First-principles data

According to DFT-r2SCAN, NaNb6Se8 (sodium niobium selenide) (P-3) has a density of 6.53 g/cm³, an energy above competing phases of 11 meV/atom, a cohesive energy of 5.03 eV/atom and a states at Fermi level of 0.16 per eV per atom.

At the DFT-HSE06 level, GaAl2V3O12 (I-4) shows a density of 2.07 g/cm³ and an energy above competing phases of 1 meV/atom.

According to r2SCAN+U, Ag2Fe2ZrO5 (silver iron zirconium oxide) (P1) has a density of 6.05 g/cm³ and an energy above competing phases of 245 meV/atom.

At the DFT-r2SCAN level, CoSnSi2 (cobalt tin silicide) (P2_1/c) shows a density of 5.83 g/cm³, an energy above competing phases of 71 meV/atom, a cohesive energy of 4.56 eV/atom and a states at Fermi level of 0.31 per eV per atom.

At the DFT-r2SCAN level, W4CrSi3 (I4/mcm) shows a density of 13.07 g/cm³, an energy above competing phases of -13 meV/atom, a cohesive energy of 6.37 eV/atom and a states at Fermi level of 0.46 per eV per atom.

According to DFT-r2SCAN, the Mg-W-Ag compound MgWAg2 (Pmma) has a density of 10.28 g/cm³, an energy above competing phases of 75 meV/atom, a cohesive energy of 3.90 eV/atom and a states at Fermi level of 0.32 per eV per atom.

According to DFT-r2SCAN, La3Si3Sb (P4/mmm) has a density of 4.98 g/cm³, an energy above competing phases of 255 meV/atom, a cohesive energy of 4.78 eV/atom and a states at Fermi level of 0.50 per eV per atom.

At the r2SCAN+rVV10 level, Sn5Te4 (tin telluride) (P3m1) shows a density of 6.34 g/cm³, an energy above competing phases of 12 meV/atom, a cohesive energy of 3.28 eV/atom and a states at Fermi level of 0.03 per eV per atom.

At the r2SCAN+rVV10 level, CdGaAsO (P1) (spin-restricted) shows a density of 6.18 g/cm³, a cohesive energy of 3.51 eV/atom and a states at Fermi level of 0.017 per eV per atom.

According to r2SCAN+U, Ni3VO5 (nickel vanadium oxide) (P-1) has a density of 5.69 g/cm³ and an energy above competing phases of 20 meV/atom.

At the DFT-r2SCAN level, Ta7B2 (tantalum boride) (Pmmn) shows a density of 15.80 g/cm³, an energy above competing phases of 26 meV/atom and a cohesive energy of 7.95 eV/atom.

According to DFT-r2SCAN, Cu2ZrO5 (I4/mcm) has a density of 5.98 g/cm³, an energy above competing phases of 327 meV/atom, a cohesive energy of 4.93 eV/atom and a states at Fermi level of 0.31 per eV per atom.

According to DFT-r2SCAN, Ba3La2Sb4 (barium lanthanum antimonide) (P4_1) has a density of 5.67 g/cm³, an energy above competing phases of 34 meV/atom and a cohesive energy of 4.08 eV/atom.

According to DFT-r2SCAN, NaAgFe2S4 (sodium silver iron sulfide) (P2_1) has a density of 3.32 g/cm³ and a cohesive energy of 3.67 eV/atom.

At the r2SCAN+rVV10 level, iron(II) disulfide (FeS2) (I-42d) shows a density of 3.25 g/cm³, an energy above competing phases of 401 meV/atom, a cohesive energy of 3.86 eV/atom and a states at Fermi level of 0.62 per eV per atom. Measurements on FeS2 (Pa-3) find a density of 5 g/cm³ (298 K) and a cohesive energy of 1152.1 kJ/mol (298 K).

According to DFT-r2SCAN, Zr2Ge3 (Imma) has a density of 7.19 g/cm³, an energy above competing phases of 10 meV/atom, a cohesive energy of 5.32 eV/atom and a states at Fermi level of 0.28 per eV per atom.

According to r2SCAN+U, Ti3V10O16 (P1) has a density of 4.87 g/cm³ and an energy above competing phases of 25 meV/atom.

According to r2SCAN+U, BaMgVF6 (barium magnesium vanadium fluoride) (P2/m) has a density of 4.46 g/cm³ and an energy above competing phases of 69 meV/atom.

At the DFT-r2SCAN level, GaZr3N5 (P21/c) shows a density of 5.74 g/cm³ and a cohesive energy of 6.26 eV/atom.

According to DFT-r2SCAN, beryllium carbide (Be2C) (Fm-3m) has a density of 2.46 g/cm³, an energy above competing phases of -273 meV/atom and a cohesive energy of 5.35 eV/atom. Experiment gives it a density of 2.43 g/cm³ (antifluorite) and a cohesive energy of 5.12 eV per atom (cubic, atomization energy from thermochemical data at 298 K).

According to DFT-r2SCAN, VCo2Ir (P4/mmm) has a density of 12.45 g/cm³, an energy above competing phases of 79 meV/atom, a cohesive energy of 5.54 eV/atom and a states at Fermi level of 0.64 per eV per atom.

According to r2SCAN+rVV10, FeCrTe5 (Pmm2) has a density of 6.65 g/cm³, an energy above competing phases of 66 meV/atom and a cohesive energy of 3.17 eV/atom.

At the DFT-r2SCAN level, NpBN (Cmcm) shows a density of 11.82 g/cm³, an energy above competing phases of -27 meV/atom, a cohesive energy of 6.35 eV/atom and a states at Fermi level of 0.20 per eV per atom.

According to r2SCAN+rVV10, HgNbSe3 (Cmcm) has a density of 7.86 g/cm³, an energy above competing phases of 130 meV/atom, a cohesive energy of 3.70 eV/atom and a states at Fermi level of 0.41 per eV per atom.